Simulation summary

Formula; Symmetry; Case; Functional; Remark; Result; observed
body-centered cubic Ba; -; -; GGA-PBE; -; "density of states within about 0.2 eV of the Fermi level 1.257 states/eV per atom; mean Fermi velocity 3.711 10⁵ m/s; shear modulus (Hill average) 5.36 GPa; Young's modulus (Hill average) 13.29 GPa; elastic constant C11 11.18 GPa; elastic constant C12 7.20 GPa"; shear modulus 4.8 GPa, Young's modulus 12.4 GPa (bcc), C11 12.6 GPa (single crystal), C12 8 GPa (single crystal)
Ba2InNbO6; P4/mmm; +2% biaxial strain in the (001) plane; GGA-PBEsol; -; "energy relative to the unstrained cell 10.98 meV/atom; mean in-plane stress, positive in tension 5.959 GPa"; -
CuCo2O4 spinel; -; -; LDA; doubtful; "density of states within about 0.4 eV of the Fermi level 0.638 states/eV per atom; spin polarisation near the Fermi level -37.98 %"; -
BaSrZr2O6; Pmm2; -; GGA-PBEsol; -; volume 14.4 Å³ per atom; -
ordered Hf0.8Ti0.2N; C2/m; -; GGA-PBE; doubtful: it includes the strain energy of another functional's geometry; energy of formation -1.71 eV per atom; -
ordered WS1.5Te0.5; Pmn2_1; -; rev-vdW-DF2; -; energy of formation -0.71 eV per atom; -
NbTe2; -; free-standing 2D crystal, -1.2% biaxial strain in its plane; GGA-PBE; -; "density of states within about 0.2 eV of the Fermi level 1.101 states/eV per atom; energy relative to the unstrained cell 3.168 meV/atom; mean in-plane stress, positive in tension -0.965 N/m"; -
CuH2N; I-4; at 2 GPa; GGA-PBEsol; -; mean electron mass 1.37 electron masses; -
Pb2TiSnO6; Pmm2; +1.5% biaxial strain in the (010) plane; GGA-PBE; -; mean electron mass 0.66 electron masses; -
GeSi3; R3m; at 1.5 GPa; GGA-PBE; -; "lattice constant a 3.897 Å; lattice constant c 19.08 Å; density 3.115 g/cm³; mean distance to the nearest neighbour 2.370 Å; shortest distance from Si to its first shell of neighbours 2.354 Å; longest distance from Si to its first shell of neighbours 2.417 Å"; -
TaW; Cmmm; -; LDA; -; "density of states within about 0.2 eV of the Fermi level 0.668 states/eV per atom; mean Fermi velocity 7.023 10⁵ m/s; shear modulus (Hill average) 92.19 GPa; Young's modulus (Hill average) 249.2 GPa; Poisson's ratio (Hill average) 0.352; longitudinal speed of sound in a polycrystal 4.640 km/s"; -
δ-GaSe; -; +1% uniaxial strain along [11-20], other dimensions held; r²SCAN; -; mean electron mass 0.14 electron masses; unstrained GaSe (phase not stated): electron mass 0.17 m_e (in the basal plane, direct-gap conduction band minimum)
PtPdSe2S2; P-1; -1% uniaxial strain along [001]; rev-vdW-DF2; -; longest distance from S to its first shell of neighbours 2.369 Å; -
Lu4Ag2LiCuS8; Cm; -; GGA-PBEsol; -; theoretical band gap 1.76 eV; -
Li2BiSbO6; P4/m; -; PET-MAD-S 1.6 (machine-learned potential); -; volume 11.9 Å³ per atom; -
MoFe; Cmme; -; LDA; -; net moment 1.04 μB per atom; -